Computed values

HSE06 gives a neutral C-site vacancy (site 7 of 7) in monoclinic Ta4Nb2TiC7 [Cm] (relative to the pure elements, supercell of 42 atoms) (remark: doubtful: it includes the strain energy of another functional's geometry) an energy of formation of 0.4 eV.

HSE06 predicts that the (001) surface of tetragonal NbNiGe [I4/mmm] (6.4 Å thick film) has a calculated band gap of 0.0 eV.

r2SCAN gives cubic La3ScO [Pm-3m] a unit-cell parameter a of 5.127 Å.

r2SCAN gives a neutral Lu-site vacancy in cubic Lu4Ru7Ge6 [Im-3m] (relative to the pure elements, supercell of 34 atoms) an energy of formation of 4.7 eV.

HSE06 gives Pb at the Na position (7-fold site) in orthorhombic Na2PdS2 [Cmc2_1] (site fraction 1/12) a calculated largest spacing between adjacent energy levels near the Fermi level of 1.681 eV and a calculated HOMO-LUMO gap of 0.000 eV.

r2SCAN predicts that monoclinic AlGaGe2O7 [Cc] has a volume per atom of 12 Å³/atom.

HSE06+D3 gives a sheet of monoclinic InBr3 [C2/m] (1-layer) a VBM depth below vacuum of 8.2 eV.

MS-PBEl gives a sheet of rhombohedral Sn3S4Se2 [R3] (3 monolayers) a calculated smallest direct gap of 1.458 eV.

MACE-MPA-0 (machine-learned potential) gives As at the N position (site 2 of 2) in orthorhombic MgGeN2 (site fraction 1/16) a substitution energy of 2.5 eV.

r2SCAN predicts that the (100) surface of monoclinic TaW2Mo8 [C2/m] (11.2 Å thick film) has a specific surface energy of 3.7 J m⁻².

r2SCAN+rVV10 gives a neutral native Sb interstitial in triclinic Ge2SbSe3 [P-1] (relative to the pure elements, supercell of 36 atoms) an energy of formation of 1.2 eV.

r2SCAN gives the (110) surface of tetragonal La4YCu5 [P4/mmm] (5.0 Å thick film) a density of states within about 0.2 eV of the Fermi energy of 1.213 states/eV per atom.

r2SCAN+rVV10 gives Pt at the Ni position in rhombohedral Fe3Co3Ni2 [R-3m] (doped with 25% platinum) a density of states within about 0.4 eV of the Fermi energy of 0.893 states/eV per atom, a spin polarisation near the Fermi level of -70.09 %, a total spin magnetic moment of the cell of 31.02 μ_B and a maximum site-projected spin moment of 3.021 μ_B.

PBEsol gives the (100) surface of LiFeN [Pmn21] (4.3 Å film) (remark: doubtful) a specific surface energy of 1.9 J m⁻².

PET-MAD-S 1.6 (machine-learned potential) predicts that the (11-20) surface of rhombohedral ordered LaIn0.25Ga0.75 [R-3m] (10.6 Å thick film) (remark: doubtful: the cells may differ in a second way, such as a distortion that only some of them made, so their differences needn't come from the stated change) has a specific surface energy of 0.8 J m⁻².

r2SCAN+SOC gives Sn at the Mg position in tetragonal SrMgIn2Al [I-4m2] (site fraction 1/5) a density of states within about 0.4 eV of the Fermi energy of 0.276 states/eV per atom.

HSE06 gives the (001) surface of monoclinic Ca2AgGaN [P2_1/m] (7.4 Å thick film) a density of states within about 0.2 eV of the Fermi energy of 0.241 states/eV per atom.

HSE12s predicts that a neutral Se-site vacancy (site 3 of 4) in a sheet of WV3Se8 (supercell size: 36 atoms) has a total spin magnetic moment of the cell of 9.995 μ_B and a maximum site-projected spin moment of 1.576 μ_B.

r2SCAN gives orthorhombic ordered CdSe0.25Te0.25S0.5 [Amm2] a volume per atom of 29 Å³/atom.

r2SCAN gives the (11-20) surface of Mg3TiRh4 [R-3m] (6.5 Å film) a density of states within about 0.2 eV of the Fermi energy of 0.488 states/eV per atom.

PET-OMAD-S (machine-learned potential) gives As at the Te position (site 1 of 2) in triclinic ordered SnS1.5Te0.5 [P1] (site fraction 1/4) (remark: doubtful: it includes the strain energy of another functional's geometry) a substitution energy of 0.7 eV.

PBEsol gives a neutral Ta-site vacancy in cubic TaFe [Pm-3m] (supercell size: 32 atoms) a density of states within about 0.4 eV of the Fermi energy of 0.815 states/eV per atom, a spin polarisation near the Fermi level of 49.59 %, a total spin magnetic moment of the cell of 10.56 μ_B and a maximum site-projected spin moment of 1.034 μ_B.

As measured, bulk Ti3Al (P63/mmc) has a band gap of 0 eV (metallic, no gap). PBEsol gives the (10-10) surface of D019 Ti3Al (4.9 Å thick film) a calculated band gap of 0.0 eV.

r2SCAN predicts that Ca2Pt7GaP3 [F222] has a density of states within about 0.4 eV of the Fermi energy of 0.317 states/eV per atom.